We ran DFT (PBEsol) on the Σ7 (111) twist grain boundary in fcc Rh (remark: the same calculation in r2SCAN missed its lab check) and found that its σGB (grain boundary energy) is 0.741 J m-2.
We ran r2SCAN meta-GGA on an O atom (bonded to 3 In; 3.46 Å from the defect) at an O vacancy (charge +2; the missing O was bonded to 3 In; nearest metals In at 2.3 Å, In at 2.4 Å, In at 2.5 Å, In at 2.8 Å and Ga at 3.7 Å) in amorphous ternary oxide containing indium and gallium in a mole ratio of 3 to 1 (remark: such values missed their lab check; a learned potential made the glass) and found that its C_Q (e²qQ/h) of ¹⁷O is 4.79 MHz and its electric field gradient asymmetry parameter is 0.28.
We ran DFT (PBEsol) on the band of the Si-N stretch of N bonded to two C and Si (mixed with the motion of the slab's own bonds; symmetric N-C stretch of CH3 bonded to N; one mode per cell) at the reacting site after the step SiMe3(NMe2) → SiMe3* + NMe2* on bare Si(100), with buckled dimers (p(2×2)) (1.2 nm² cell) (remark: the product may have lower forms) and found that its mean length of the bonds involved in the stretch is 1.739 Å.
We ran HSE06 hybrid DFT on the Fe_Ga-V_N associate in alpha-GaN (charge +2, spin 2, about Cs symmetry) and found that its summed spin population Σρ(Fe) is 3.75 electrons, its summed spin population Σρ(Ga) is -0.08 electrons and its summed spin population Σρ(N) is 0.33 electrons.